Calculated properties

We ran PBEsol+DMFT on ordered NbMnRuAl$_{0.5}$Ga$_{0.5}$ (space group P$\bar{4}$m2, no. 115) and found that its calculated energy band gap is 0.00 eV. When a neutral Ta vacancy (14-fold site) in CrTa$_{8}$ (space group I4/mmm, no. 139) (supercell size: 27 atoms, chemical potential limit: Ta-rich) is calculated with DFT-r2SCAN, the ΔE$_{f}$ is 3.81 eV. We ran vdW-DF2 on the (001) facet of Cu$_{8}$AgPt$_{3}$ (space group C2/m, no. 12) (12.8 Å thick layer) (remark: doubtful: the cells may differ in a second way, such as a distortion that only some of them made, so their differences needn't come from the stated change) and found that its E$_{vac}$ − E$_{F}$ is 5.18 eV. We ran GAM on ScInAl2N4 (space group R-3m) and found that its formation energy from the elements is -0.22 eV per atom. When Au3Mg2Cu2 (space group I4mm) is calculated with DFT-PBEsol (remark: doubtful: the cell and its end members may not have kept one structure), the formation energy referenced to the I4/mmm phases of Au$_{3}$Mg$_{4}$ and Au$_{3}$Cu$_{4}$ is -27.62 meV per atom. We ran DD-r2SCANH on BiLiNa$_{2}$O$_{4}$ (space group Fmmm, no. 69) and found that its median ħω of optical transitions is 8.455 eV. When the (001) surface of Ca2AgN (space group Cmcm) (14.6 Å film) is calculated with PET-OMAD-S (machine-learned potential), the surface energy is 0.58 J/m2. We ran DFT (LDA) on ordered Hf$_{0.5}$Ti$_{0.5}$Pd$_{2}$O$_{6}$ (space group C2/m, no. 12) and found that its m$_{e}$* is 0.73 m_0. We ran DFT-r2SCAN on Pb substituting for Sn in SnZnF$_{6}$ (space group R$\bar{3}$, no. 148) (substitution level 1/4) and found that its unit cell dimension a is 5.146 Å, its cell parameter along the c axis is 14.04 Å, its mean distance between the dopant and its 6 nearest neighbours is 2.074 Å and its change in average atomic volume is 1.036 %. When Y2SSeH2 (space group P-3m1) is calculated with DFT-HSE06, the unit cell dimension a is 3.793 Å and the cell parameter along the c axis is 7.598 Å. We ran DFT-r2SCAN on Ga substituting for Sn in SnTi$_{3}$ (space group Pm$\bar{3}$m, no. 221) (substitution level 1/8) and found that its density of states within about 0.4 eV of the Fermi energy is 1.322 states/eV per atom. When a neutral Zn vacancy in GaZn$_{2}$Rh (space group P4/mmm, no. 123) (pure-element reservoirs, 32-atom supercell) is calculated with r2SCAN+rVV10 (remark: doubtful), the ΔE$_{f}$ is 0.55 eV. We ran r2SCAN+D3(BJ)-ATM+SOC on Zn substituting for Li in W$_{2}$InLiO$_{8}$ (space group C2/c, no. 15) (substitution level 1/4) (remark: doubtful: it includes the strain energy of another functional's geometry) and found that its energy of substitution is 2.61 eV. We ran DFT-PBEsol on Nb$_{4}$Sr$_{4}$BaO$_{15}$ (space group P3m1, no. 156) and found that its hole eff. mass (directional harmonic avg.) is 1.423 m_0. We ran DFT (LDA) on La2Ni2GeAs (space group P-6m2) and found that its density of states within about 0.4 eV of the Fermi energy is 0.737 states/eV per atom. When the (100) surface of YFeIrSi2 (space group I-4m2) (4.0 Å film) is calculated with DFT-r2SCAN, the density of states within about 0.2 eV of the Fermi energy is 0.616 states/eV per atom, the degree of spin polarisation around E$_{F}$ is -13.28 % and the highest spin moment of any atom is 2.848 μ_B. We ran DFT-r2SCAN on the (010) facet of NiLaO$_{3}$ (space group C2/c, no. 15) (10.9 Å thick layer) (remark: doubtful) and found that its surface energy is 1.29 J/m2. We ran DFT-PBEsol on Ni$_{2}$PdCo (space group P$\bar{6}$m2, no. 187) and found that its compression modulus is 220 GPa. When the (100) facet of In$_{2}$AgAsSe$_{2}$ (space group I$\bar{4}$m2, no. 119) (6.4 Å thick layer) is calculated with DFT-PBEsol, the E$_{vac}$ − E$_{F}$ is 4.71 eV. We ran DFT-HSE06 on AlAg$_{2}$BS$_{4}$ (space group I$\bar{4}$, no. 82) and found that its calculated max. energy gap near E$_{F}$ is 3.211 eV and its calculated energy gap between occupied and unoccupied states is 3.211 eV. When the (001) facet of Rh$_{2}$V (space group Pnma, no. 62) (15.3 Å thick layer) is calculated with DFT-PBEsol, the surface energy is 2.54 J/m2. When IrZrP (space group P$\bar{6}$2m, no. 189) is calculated with PET-MAD-S 1.6 (machine-learned potential), the formation energy from the elements is -1.21 eV per atom. When ordered Sr$_{0.5}$Ca$_{0.5}$AuGa (space group P$\bar{3}$m1, no. 164) is calculated with PET-MAD-S 1.6 (machine-learned potential), the formation energy from the elements is -0.73 eV per atom. When the (100) facet of Cu$_{4}$Ag$_{2}$Ni (space group I4mm, no. 107) (6.9 Å thick layer) is calculated with MACE-MPA-0 (machine-learned potential) (remark: doubtful: the cells may differ in a second way, such as a distortion that only some of them made, so their differences needn't come from the stated change), the surface energy is 1.28 J/m2. We ran DFT-HSE06 on Sc substituting for Nb in C15 Cr$_{2}$Nb (substitution level 1/8) and found that its density of states within about 0.4 eV of the Fermi energy is 0.532 states/eV per atom. When a neutral Ru vacancy (site 2 of 2) in Ru3CoRh2Al6 (space group Cmmm) (36-atom cell, from the pure elements) is calculated with DFT-r2SCAN (remark: doubtful), the ΔE$_{f}$ is 2.08 eV. When a neutral Sn vacancy (site 1 of 2) in Sn$_{2}$Si$_{6}$C$_{7}$Ge (space group R3m, no. 160) (pure-element reservoirs, 48-atom supercell) is calculated with DFT-PBEsol, the ΔE$_{f}$ is 4.14 eV. When the (110) facet of ZnMg$_{5}$ (space group P4/mmm, no. 123) (8.9 Å thick layer) is calculated with DFT-r2SCAN, the density of states within about 0.2 eV of the Fermi energy is 0.373 states/eV per atom. We ran DFT-PBEsol on SrCa2O3 (space group P-3m1) and found that its calculated max. energy gap near E$_{F}$ is 3.290 eV and its calculated energy gap between occupied and unoccupied states is 3.290 eV. When the (010) facet of Ga$_{2}$IrSr$_{2}$ (space group C2/m, no. 12) (4.3 Å thick layer) is calculated with DFT-HSE06, the E$_{vac}$ − E$_{F}$ is 2.06 eV. We ran DFT-r2SCAN on As substituting for Si (site 1 of 2) in ordered MoCoGe$_{0.25}$Si$_{0.75}$ (space group C2, no. 5) (substitution level 1/9) and found that its unit cell dimension a is 4.849 Å, its b is 8.239 Å, its cell parameter along the c axis is 7.419 Å, its mean distance between the dopant and its 12 nearest neighbours is 2.578 Å and its change in average atomic volume is 0.769 %. When a free-standing 2D crystal of HfTaS2Se2 (space group C2/m) (4 layers) is calculated with r2SCAN+D3(BJ), the calculated energy band gap is 0.00 eV.